First-principles data

Q: What does optB86b-vdW give for Pt in Fm-3m?
A: The spin moment of platinum is 0.00 μ_B.